DFT results

We ran DFT (r2SCAN) on a neutral Ba interstitial in BaScIrO6 [P312] (27-atom cell, from the pure elements) (remark: doubtful) and found that its ΔE_f is -5.43 eV.
We ran BLYP+D3 on a neutral S vacancy (3-fold site) in AlPS4 [C2/m] (48-atom cell, from the pure elements) (remark: doubtful: it includes the strain energy of another functional's geometry) and found that its ΔE_f is 1.36 eV.
We ran rVV10 on a neutral vacancy on the Pd sublattice (5-fold site) in Pd5Sn7 [#107] (36-atom cell, Sn-rich) (remark: doubtful: it includes the strain energy of another functional's geometry) and found that its ΔE_f is -0.39 eV.
We ran DFT (r2SCAN) on a neutral Zn-on-Cd antisite (next to 4 Se) in CdZnSSe [P3m1] (48-atom cell, from the pure elements) and found that its ΔE_f is -0.34 eV.
We ran DFT (PBEsol) on a neutral vacancy on the Ni sublattice (site 3 of 3) in Fe2CoNi5 [#55] (32-atom cell, from the pure elements) and found that its ΔE_f is 1.99 eV.
When a neutral As vacancy (next to 3 Al and 1 Ga) in GaAl5As6 [P2] (24-atom cell, from the pure elements) is calculated with N12 (remark: doubtful: it includes the strain energy of another functional's geometry), the ΔE_f is 3.96 eV.
When a neutral vacancy on the Mo sublattice (site 3 of 3) in WMo5N6 [#155] (48-atom cell, from the pure elements) is calculated with hybrid DFT (HSE06) (remark: doubtful: it includes the strain energy of another functional's geometry), the ΔE_f is -1.36 eV.
When a neutral He interstitial in TeBr4 [C2/c] (30-atom cell, Te-rich) is calculated with HSE06+D3(BJ) (remark: doubtful: it includes the strain energy of another functional's geometry), the ΔE_f is 0.25 eV.
We ran r2SCAN+D3(BJ)-ATM on a neutral vacancy on the P sublattice (site 5 of 5) in InGa6P5As2 [#160] (42-atom cell, from the pure elements) and found that its ΔE_f is 3.97 eV.
We ran DFT-LDA on a neutral vacancy on the O sublattice in AgBi3O4Br2 [#38] (30-atom cell, from the pure elements) and found that its ΔE_f is 3.00 eV.
We ran MS-B86bl on a neutral Au vacancy in PtAuAl4 [P4/mmm] (24-atom cell, from the pure elements) and found that its ΔE_f is 3.13 eV.
When a neutral vacancy on the Ni sublattice (5-fold site) in Sr2RhNi3Sb4 [#115] (30-atom cell, from the pure elements) is calculated with BEEF-vdW (remark: doubtful: it includes the strain energy of another functional's geometry), the ΔE_f is 0.50 eV.